Computed values

Formula, Space group, Case, Functional, Remark, Result
β-silicon nitride, -, "Tc replacing Si, charge +1, spin 1, about Cs symmetry, nucleus: Si with 4 N at 1.71 to 1.75 Å, 2.95 Å from the atom with the most spin", DD-PBE0 on HSE06 geometries, the isotropic part lacks core polarization, isotropic ²⁹Si hyperfine coupling a -16.5 MHz; axial ²⁹Si hyperfine coupling b (A∥ = a + 2b) -1.37 MHz
HfB2 (hafnium diboride), "P6/mmm, hexagonal", Re in an interstitial position, PBEsol on r2SCAN geometries, not checked against measurements; may not be converged with the cell's size; it pushes an atom of B off its site, solution energy (against bulk Re) 12.18 eV
surface reaction Ir(CH2CHCH2)3_ads → Ir(CH2CHCH2)2(CH2CHCH)_ads + H_ads on Ir(211) with 7.7 × 10¹⁴ cm⁻² of preadsorbed CO, -, lateral cell area: 1.82 nm², optB88-vdW//rev-vdW-DF2, the same calculation in rev-vdW-DF2 missed its lab check on clean surfaces' barriers, "activation barrier from the adsorbed reactant 0.86 eV; energy of the transition state less that on the clean surface, both relative to the gas 3.41 eV"
amorphous ternary oxide containing indium and gallium in a mole ratio of 2 to 1, -, "O atom (neighbours In at 2.09 Å (which has 6 O), In at 2.19 Å (6 O), In at 2.20 Å (6 O), In at 2.30 Å (5 O); 2.88 Å from the defect) at an O vacancy (charge +2; the missing O was bonded to 4 In; nearest metals In at 1.8 Å, In at 2.3 Å, In at 2.5 Å, In at 2.8 Å and Ga at 3.5 Å), convolved with a 1 eV broadening function, energies calibrated on the observed peak of ZnO", r2SCAN with half a core hole, not checked against measurements; a learned potential made the glass; includes a lasting rearrangement of the glass, peak cross-section of the O K-edge absorption (1st of 4 peaks) 1.15 Mb; peak cross-section of the O K-edge absorption (2nd of 4 peaks) 1.13 Mb; peak cross-section of the O K-edge absorption (3rd of 4 peaks) 0.68 Mb; peak cross-section of the O K-edge absorption (4th of 4 peaks) 0.46 Mb
hydroxyl-covered monoclinic HfO2(-111) with OH densities of 2.3 nm⁻² (terminal) and 2.3 nm⁻² (bridging), -, "Hf atom (in C9H16HfN2; bonded to 2 N and 6 C, and to 2 O of the surface) of the adsorbed product of the step O-Hf(C5H5)(NMe2)2* + O → O-Hf(C5H5)(NMe2)(NMeCH2)* + OH (earlier: HfCp(NMe2)3 binds at O-H and loses NMe2 as HNMe2), surface coverage 0.76 nm⁻²", PBEsol ΔSCF on r2SCAN+rVV10 geometries, "its lab check passed, but had no case like this; the product may have lower forms; less sure for a transition metal in a compound", core-level Hf 4f7/2 binding-energy shift (relative to the substrate's own line) -0.36 eV
CO on clean F-43m ZnS(110), -, 0.82 intact molecules per nm², HSE06-D3//r2SCAN+rVV10, the same calculation in r2SCAN+rVV10 missed its lab check, adsorption energy (negative if bound) -0.45 eV
amorphous In-Ga-Zn oxide (In:Ga:Zn = 5:1:6), -, "Zn atom (bonded to 4 O at 1.90 to 2.06 Å), defect-free, quenched sample 5", r2SCAN with semicore states, such values missed their lab check; a learned potential made the glass, quadrupole coupling C_Q of ⁶⁷Zn 19.6 MHz
a single Cu adatom on Mo(110) with Au in a quarter of its top layer, -, -, transition-state theory on PBEsol, "not checked against measurements; the added element's arrangement is assumed; the prefactor is assumed, and may be tenfold off", rate per path of exchange with a surface atom (25 °C) 480 s⁻¹; rate per path of exchange with a surface atom (100 °C) 65000 s⁻¹; rate per path of exchange with a surface atom (250 °C) 1.9e+07 s⁻¹; rate per path of exchange with a surface atom (400 °C) 4.7e+08 s⁻¹